{"compound": "(010) Rb2H2Te surface", "space_group": "#15", "system": "11.8 Å thick film", "method": "hybrid DFT (HSE06)", "computed E_gap [eV]": 2.90}